1. ferroelectric orthorhombic HfO2, Al_Hf–Ti_Hf pair: r²SCAN (remark: the host may rearrange around Al_Hf–Ti_Hf(+1)) (+/0) donor level above the valence band 0.01 eV
2. trigonal In1 Li1 Mo3 O8 (space group P3m1, No. 156), V_O defect, 3d site at (0.16, 0.84, 0.78): DD-RSH-CAM (2+/+) double donor level above the valence band 1.36 eV, (2+/+) double donor level below the conduction band 1.78 eV, (+/0) donor level above the valence band 1.46 eV, (+/0) donor level below the conduction band 1.68 eV, (0/−) acceptor level above the valence band 2.42 eV, (0/−) acceptor level below the conduction band 0.72 eV
3. orthorhombic Ba1 P10 (space group Cmc21, No. 36), Se_P defect, 4a site at (0, 0.19, 0.58): HSE06 (remark: further charges may be stable) (+/−) transition level above the valence band 1.33 eV, (+/−) transition level below the conduction band 0.61 eV
4. orthorhombic O20 Sn7 Ti3 (space group Cmmm, No. 65), Al_Ti defect, 2a site at (0, 0, 0): DD-RSH-CAM (remark: further charges may be stable) (0/−) acceptor level above the valence band 1.66 eV, (0/−) acceptor level below the conduction band 3.44 eV
5. monoclinic Ge1 S1 Se1 (space group P21/c, No. 14), H_i defect: HSE06 (remark: further charges may be stable) (+/−) transition level above the valence band 1.87 eV, (+/−) transition level below the conduction band 0.74 eV
6. AgNb3O8 (space group Ibam), W on Nb's site, site 8j at 0.24 0.23 0: HSE06 (+/0) donor level above the valence band 2.51 eV, (+/0) donor level below the conduction band 0.53 eV
7. orthorhombic Hf3 N2 O3 (space group Cmcm, No. 63), S_N defect: HSE06 (+/−) transition level above the valence band 3.56 eV, (+/−) transition level below the conduction band 1.02 eV, (−/2−) double acceptor level above the valence band 4.26 eV, (−/2−) double acceptor level below the conduction band 0.32 eV, (2−/3−) triple acceptor level above the valence band 4.51 eV, (2−/3−) triple acceptor level below the conduction band 0.07 eV
8. SrAl2Se4 (space group Cccm), Tb on Sr's site: HSE06 (remark: 4f levels left out) (+/0) donor level above the valence band 3.20 eV, (+/0) donor level below the conduction band 0.89 eV, (0/−) acceptor level above the valence band 3.70 eV, (0/−) acceptor level below the conduction band 0.40 eV
9. tetragonal Ga1 Ni2 Sb1 Ti2 (space group I-42d, No. 122), H_i defect: HSE06 (+/0) donor level above the valence band 0.70 eV, (+/0) donor level below the conduction band 0.01 eV
10. tetragonal Ba1 Hf1 N2 (space group P4/nmm, No. 129), Hf_Ba defect: HSE06 (remark: further charges may be stable) (2+/+) double donor level above the valence band 1.93 eV, (2+/+) double donor level below the conduction band 0.36 eV
11. rhombohedral O12 Tm6 U1 (space group R-3, No. 148), Tm_i defect: r2SCAN with HSE06 band edges (remark: further charges may be stable; 4f levels left out) (3+/2+) triple donor level above the valence band 2.10 eV, (3+/2+) triple donor level below the conduction band 1.62 eV
12. monoclinic As1 Cu4 K1 S4 (space group P21, No. 4), Ba_K defect: HSE06 (+/−) transition level above the valence band 1.73 eV, (+/−) transition level below the conduction band 0.52 eV
13. beta-CaB4O7, Dy_Ca defect: HSE06 (remark: 4f levels left out) (+/−) transition level above the valence band 6.11 eV, (+/−) transition level below the conduction band 2.48 eV, (−/2−) double acceptor level above the valence band 7.60 eV, (−/2−) double acceptor level below the conduction band 0.99 eV
14. YAlO3 (space group Pnma), F on O's site, site 8d at 0.21 0.54 0.71: r2SCAN with HSE06 band edges (+/0) donor level above the valence band 6.50 eV, (+/0) donor level below the conduction band 0.86 eV
15. monoclinic F1 Na1 O4 P1 Y1 (space group C2/m, No. 12), Mg_Y defect: r2SCAN with HSE06 band edges (remark: further charges may be stable) (0/−) acceptor level above the valence band 1.85 eV, (0/−) acceptor level below the conduction band 5.67 eV
16. orthorhombic P2 Sr2 Zn1 (space group Cmc21, No. 36), V_Sr defect, 4a site at (0, 0.03, 0): HSE06 (remark: further charges may be stable) (4+/2+) transition level above the valence band 0.01 eV, (4+/2+) transition level below the conduction band 1.53 eV, (2+/2−) transition level above the valence band 0.26 eV, (2+/2−) transition level below the conduction band 1.29 eV